r²SCAN run on monoclinic Sc8As3Se4 in C2/m finished: elongation of the crystal's equilibrium form = 1.04, Wulff shape flatness = 1.033, surface energy weighted by Wulff facet area fractions = 0.65 J m⁻², 5 nm particle formation energy = -1.483 eV atom⁻¹, Wadell sphericity of the Wulff polyhedron = 0.81
r²SCAN run on orthorhombic CaCrO4·H2O in Pbca (remark: with most of the surface rearranged) finished: elongation of the crystal's equilibrium form = 1.06, Wulff shape flatness = 1.081, surface energy weighted by Wulff facet area fractions = 0.45 J m⁻², 5 nm particle formation energy = -1.986 eV atom⁻¹, Wadell sphericity of the Wulff polyhedron = 0.95
r²SCAN run on Ti2TaC2 in C2/m finished: elongation of the crystal's equilibrium form = 1.11, Wulff shape flatness = 1.064, percentage area of the main crystallographic form in the equilibrium habit = 32 %, surface energy weighted by Wulff facet area fractions = 2.17 J m⁻², 5 nm particle formation energy = -0.563 eV atom⁻¹, Wadell sphericity of the Wulff polyhedron = 0.83
r²SCAN run on cubic LaB12 (lanthanum dodecaboride) in Fm-3m finished: elongation of the crystal's equilibrium form = 1, Wulff shape flatness = 1, surface energy weighted by Wulff facet area fractions = 2.32 J m⁻², 5 nm particle formation energy = -0.038 eV atom⁻¹, Wadell sphericity of the Wulff polyhedron = 0.98, relative area of the {100} form in the equilibrium morphology = 0.0 %
r²SCAN run on hexagonal Ti3GeC2 in P63/mmc finished: elongation of the crystal's equilibrium form = 1.34, Wulff shape flatness = 1, percentage area of the main crystallographic form in the equilibrium habit = 43 %, surface energy weighted by Wulff facet area fractions = 2.289 J m⁻², 5 nm particle formation energy = -0.725 eV atom⁻¹, Wadell sphericity of the Wulff polyhedron = 0.93
r²SCAN run on CaPt3Cu2 in P6/mmm finished: elongation of the crystal's equilibrium form = 1.1, Wulff shape flatness = 1, percentage area of the main crystallographic form in the equilibrium habit = 27 %, surface energy weighted by Wulff facet area fractions = 1.58 J m⁻², 5 nm particle formation energy = -0.358 eV atom⁻¹, Wadell sphericity of the Wulff polyhedron = 0.98
r2SCAN+U run on β-manganese(II) pyrovanadate in C2/m finished: elongation of the crystal's equilibrium form = 1.124, Wulff shape flatness = 1.17, percentage area of the main crystallographic form in the equilibrium habit = 38 %, surface energy weighted by Wulff facet area fractions = 0.64 J m⁻², 5 nm particle formation energy = -2.263 eV atom⁻¹, Wadell sphericity of the Wulff polyhedron = 0.91
r²SCAN run on Zr4Cu2O in Fd-3m finished: elongation of the crystal's equilibrium form = 1, Wulff shape flatness = 1, surface energy weighted by Wulff facet area fractions = 1.938 J m⁻², 5 nm particle formation energy = -0.741 eV atom⁻¹, Wadell sphericity of the Wulff polyhedron = 0.99
r²SCAN run on monoclinic ZrY5N4 in C2/m finished: elongation of the crystal's equilibrium form = 1.03, Wulff shape flatness = 1.161, percentage area of the main crystallographic form in the equilibrium habit = 52 %, surface energy weighted by Wulff facet area fractions = 0.97 J m⁻², 5 nm particle formation energy = -1.346 eV atom⁻¹, Wadell sphericity of the Wulff polyhedron = 0.84
r2SCAN+rVV10 run on trigonal Bi2Y3Se in P-3m1 finished: elongation of the crystal's equilibrium form = 1, Wulff shape flatness = 1, percentage area of the main crystallographic form in the equilibrium habit = 97 %, surface energy weighted by Wulff facet area fractions = 0.664 J m⁻², 5 nm particle formation energy = -1.248 eV atom⁻¹, Wadell sphericity of the Wulff polyhedron = 0.81
r²SCAN run on orthorhombic PdTiZr in Amm2 finished: elongation of the crystal's equilibrium form = 1.04, Wulff shape flatness = 1.01, percentage area of the main crystallographic form in the equilibrium habit = 18.6 %, surface energy weighted by Wulff facet area fractions = 1.81 J m⁻², 5 nm particle formation energy = -0.170 eV atom⁻¹, Wadell sphericity of the Wulff polyhedron = 0.97
r²SCAN run on hexagonal Ti5Si3C in P63/mcm finished: elongation of the crystal's equilibrium form = 1, Wulff shape flatness = 1.04, percentage area of the main crystallographic form in the equilibrium habit = 33.3 %, surface energy weighted by Wulff facet area fractions = 2.21 J m⁻², 5 nm particle formation energy = -0.634 eV atom⁻¹, Wadell sphericity of the Wulff polyhedron = 0.96